First-principles data

We ran r2SCAN+rVV10 on Y8Bi3SbTe4 (R-3m) and found that its average Y Bader charge is 1.68 e, its average Bi Bader charge is -1.79 e, its average Sb Bader charge is -1.91 e and its average Te Bader charge is -1.54 e.